Simulation summary

We ran HSE12s on V2W (C2/m) and found that its average DOS within approximately ±0.4 eV of the Fermi level is 0.857 states/eV per atom.
When ZrPt2S2Te4 (P3m1) (at 0.5 GPa) is calculated with rVV10 (remark: without LO-TO splitting), the highest Γ-point phonon frequency is 278 cm^-1.
We ran evGW@r²SCAN on tetragonal Rb2RuO2Cl4 (I4/mmm, tetragonal) (at the lattice parameters of Cs2RuO2Cl4) and found that its computed Eg^dir is 5.409 eV.
We ran MACE-MPA-0 (machine-learned potential) on rhombohedral NaScBi2O6 (R3, rhombohedral) and found that its G_VRH is 42.99 GPa, its E_VRH is 112.0 GPa, its C11 is 175.4 GPa, its C12 is 85.79 GPa, its C13 is 59.99 GPa and its C33 is 117.5 GPa.
When orthorhombic TaWMo2 (Cmmm, orthorhombic) is calculated with optB88-vdW, the average DOS within approximately ±0.2 eV of the Fermi level is 0.444 states/eV per atom and the Fermi velocity averaged over the Fermi surface is 7.382 10⁵ m/s.
When monoclinic ZrW2S6 (C2/m, monoclinic) is calculated with rVV10, the bulk elastic modulus is 45 GPa.
We ran DFT (PBEsol) on cubic MgRhAgGa (F-43m, cubic) and found that its electron-phonon resistivity at 300 K is 11.8 μΩ-cm.
When monoclinic Na2ThAu2Se4 (C2/m, monoclinic) is calculated with r2SCAN meta-GGA, the mean atomic volume is 24.7 A^3/atom.
When trigonal In2NAs (P3m1, trigonal) ((10-10) in-plane biaxial strain of -1.5%) is calculated with DFT (PBEsol), the average DOS within approximately ±0.2 eV of the Fermi level is 0.181 states/eV per atom, the Fermi velocity averaged over the Fermi surface is 3.725 10⁵ m/s, the direction-averaged ωp is 2.213 eV, the orientationally averaged ρλ figure of merit is 49.28 10⁻¹⁶ Ω m², the strain energy is 3.714 meV per atom and the average in-plane normal stress (+ tensile, − compressive) is -1.839 GPa.
We ran DFT-LDA on V2Se (P4/nmm) (on the lattice of Ta2Se) and found that its average DOS within approximately ±0.2 eV of the Fermi level is 0.883 states/eV per atom.
When monoclinic SiGeS2 (Cm, monoclinic) is calculated with DFT-LDA, the mean atomic volume is 21.7 A^3/atom.
We ran PET-OMat-S (machine-learned potential) on rhombohedral K2LiAs (R3m, rhombohedral) (remark: doubtful: it relaxed to a cell whose proportions differ from the given one's by over 8%) and found that its bulk elastic modulus is 9 GPa.
We ran DFT (PBEsol) on Mg4Mn4Si3Ge (I4mm) (+0.5% uniaxial strain along [110]) (remark: not the ground state) and found that its net spin moment is 0.56 Bohr magnetons per atom.
We ran r2SCAN meta-GGA on tetragonal TiMo5Sb2 (P-4m2, tetragonal) (at the lattice parameters of TiV5Sb2) and found that its phonon-limited in-plane resistivity ρab at 300 K is 13.59 μΩ-cm, its c-axis electron-phonon resistivity at 300 K is 17.86 μΩ-cm, its electron-phonon mass enhancement parameter λ is 0.414 and its 300 K electron mean free path is 7.415 nm.
When MgNbRh2 (P4/mmm) is calculated with PET-OMat-S (machine-learned potential), the G_VRH is 53.72 GPa, the E_VRH is 141.7 GPa, the C11 is 188.3 GPa, the C12 is 106.4 GPa, the C13 is 105.0 GPa and the C33 is 167.1 GPa.
We ran rVV10 on rhombohedral Li2RuBr6 (R-3, rhombohedral) (remark: without LO-TO splitting) and found that its highest Γ-point phonon frequency is 268 cm^-1.
We ran DFT (PBEsol) on tetragonal Hg4CdS5 (I-4m2, tetragonal) and found that its bulk elastic modulus is 60 GPa.
We ran evGW@r²SCAN on tetragonal LiAlTe2 (I4/mcm, tetragonal) and found that its computed Eg^dir is 2.326 eV.
When monoclinic Ta2V4AsP5 (Cm, monoclinic) is calculated with AM05, the computed energy band gap is 0.00 eV.
When cubic MoTi (Pm-3m, cubic) is calculated with HSEsol, the computed energy band gap is 0.00 eV.
When FeSi (Pm-3m) is calculated with HSE06 hybrid DFT, the average DOS within approximately ±0.2 eV of the Fermi level is 0.046 states/eV per atom.
When rhombohedral CoWF6 (R-3, rhombohedral) is calculated with optB88-vdW (remark: doubtful: it includes the strain energy of another functional's geometry), the E_f is -2.28 eV per atom.
We ran r²SCAN+D3(BJ) on tetragonal Al4PAs2Sb (P-4m2, tetragonal) and found that its mean atomic volume is 23.4 A^3/atom.
We ran HSE06 hybrid DFT on trigonal Al3PSb2 (P3m1, trigonal) (+0.8% uniaxial strain parallel to [0001]) and found that its computed Eg^dir is 0.907 eV.
When CsNaIn2Br4 (P2/m) is calculated with DFT (PBEsol), the bulk elastic modulus is 18 GPa.
We ran DFT (PBEsol) on In3GaN4 (P-43m) and found that its highest Γ-point phonon frequency of the simulation cell is 596.0 cm^-1 and its ΔH_mix relative to GaN (F-43m) and InN (F-43m) is 30.02 meV per atom.
We ran HSEsol on hexagonal MnPd5 (P-62m, hexagonal) (remark: not the ground state) and found that its mean atomic volume is 14.6 A^3/atom.
When tetragonal MgB2GeN4 (I-42m, tetragonal) (under 16 GPa) is calculated with TM, the computed Eg^dir is 3.301 eV.
When TiW5Sb2 (P-4m2) is calculated with r²SCAN+SOC, the average DOS within approximately ±0.2 eV of the Fermi level is 0.508 states/eV per atom.
When hexagonal Zr2SnN (P63/mmc, hexagonal) is calculated with DFT (PBEsol), the average DOS within approximately ±0.2 eV of the Fermi level is 0.424 states/eV per atom, the G_VRH is 77.20 GPa, the E_VRH is 198.0 GPa, the C11 is 232.8 GPa, the C12 is 101.6 GPa and the C13 is 109.2 GPa.
When tetragonal Cs4InF5 (I4, tetragonal) is calculated with DFT (PBEsol), the lowest zone-center optical phonon frequency (negative if imaginary) is -65.53 cm^-1, the average high-frequency dielectric constant is 2.829, the directionally averaged long-wavelength refractive index is 1.682 and the birefringence n∥ − n⊥ relative to the optic axis is -0.008.
We ran DFT (PBEsol) on Ca3SeTe2 (Immm) and found that its E_f is -1.77 eV per atom.